First-principles data

F on O's site in amorphous InGaZnO4 (mean over 4 sites with 1 Ga + 1 Zn around the defect's anion) was studied in HSE06 (remark: a learned potential made the glass; not checked against measurements; a lower hop is often missed; one hop doesn't show how mobile it is; the sites that gave a value needn't be typical), where its minimum E<sub>a</sub> for a single F hop (q = +1) equals 1.23 eV.

cubic Mo<sub>3</sub>Si (space group Pm-3n) (Cr<sub>3</sub>Si-type, uniaxial tension along [111], other stress components relaxed) was studied in r²SCAN, where its separation of the molybdenum–silicon neighbours most extended by the load at 0% applied tensile strain equals 2.731 Å, its separation of the molybdenum–silicon neighbours most extended by the load at 1% applied tensile strain equals 2.745 Å, its separation of the molybdenum–silicon neighbours most extended by the load at 2.5% applied tensile strain equals 2.766 Å, its separation of the molybdenum–silicon neighbours most extended by the load at 5% applied tensile strain equals 2.802 Å, its separation of the molybdenum–silicon neighbours most extended by the load at 7.5% applied tensile strain equals 2.839 Å and its separation of the molybdenum–silicon neighbours most extended by the load at 10% applied tensile strain equals 2.876 Å.

Si on Ga's site in GaAlSb2 (space group P-4m2) (an ordered alloy) was studied in DD-RSH-CAM, where its d<sub>NN</sub>(Si–Sb) at q = +1 equals 2.60 Å and its silicon displacement from the lattice site in the +1 charge state equals 0.01 Å.

Within LDA on r2SCAN+rVV10 geometries, a free-standing wurtzite (P6_3mc) AlN(10-10) slab with 6 cation layers (3×2 lateral cell (92 Å²), no adsorbates, 1 substitutional Ga at Al sites, dopants in the subsurface cation layer) (remark: not checked against measurements) is found to have a solution energy (taking up wurtzite GaN and giving off wurtzite AlN) of -0.002 eV per Ga and a vacuum-level offset of the doped film minus that of the undoped film (dopant-side face relative to the opposite face) of 0.00 eV.

Within r2SCAN+rVV10, a single ruthenium adatom at the Ni-substituted A step (square microfacet) of Ru(0001), Ni in every third edge site (remark: this method missed its lab check on metal adatoms; functionals disagree on its spin; the slab's magnetism may be an artefact; the added element's arrangement is assumed) is found to have an atomic adsorption energy at the ascending step edge, relative to the free atom (negative if bound) of -6.308 eV.

Within r²SCAN, a Zn atom (neighbours O at 1.89, 1.94, 1.97 and 2.05 Å; nearest metal Zn at 2.73 Å; 2.72 Å from the defect) at interstitial H (charge +1; as a hydroxyl; nearest metals Ga at 2.4 Å, In at 2.5 Å, Zn at 2.6 Å, Zn at 2.7 Å and In at 3.2 Å) in amorphous InGaZnO_x (In/Ga/Zn molar ratio 2/1/3) (remark: such values missed their lab check; a learned potential made the glass; includes a lasting rearrangement of the glass; the sign means little, as η is near 1) is found to have a QCC C_Q for Zn-67 of -27.7 MHz and a quadrupolar asymmetry of 0.98.

Within r²SCAN, vacancy-mediated titanium diffusion on the tantalum sublattice in bcc Ta (path: the lowest for long-range travel) (remark: a rival form or path lies close; the same calculation in PBEsol missed its lab check) is found to have a migration volume (positive if pressure raises the barrier) of -0.3 Å³, a strain derivative of the migration barrier for biaxial strain in the (110) plane (tensile positive), minimum over orientations of -30 meV/%, a rate of change of the diffusion barrier with equibiaxial tensile strain in the (110) plane, highest value over orientations of 39 meV/%, a min. dE_m/dε over orientations (uniaxial stress ∥ [100], tensile ε > 0) of 1 meV/% and a max. dE_m/dε over orientations (uniaxial stress ∥ [100], tensile ε > 0) of 1 meV/%.

Within HSE06, aluminum-site magnesium next to aluminum-site hafnium in alpha-Al<sub>2</sub>O<sub>3</sub> (space group R-3c) (most stable geometry for each charge state) (remark: the supercell may bias an open shell's anisotropy; not checked against measurements) is found to have a formation energy change ΔE<sub>form</sub> at the VBM for defect charge +1 and a -1.5% hydrostatic change in cell volume of 372 meV, a formation energy change ΔE<sub>form</sub> at the VBM for defect charge +1 and a +1.5% hydrostatic change in cell volume of -364 meV, a formation energy at -2% (001) biaxial strain relative to the unstrained crystal, charge state +1, Fermi level at the valence band maximum of 912 meV, a formation energy at +2% (001) biaxial strain relative to the unstrained crystal, charge state +1, Fermi level at the valence band maximum of -688 meV, a strain-induced shift in formation energy for the lowest-energy defect orientation, uniaxial stress along [100], -1% strain, q = +1, E<sub>F</sub> = E<sub>VBM</sub> of 148 meV and a strain-induced shift in formation energy for the lowest-energy defect orientation, uniaxial stress along [100], +1% strain, q = +1, E<sub>F</sub> = E<sub>VBM</sub> of -139 meV.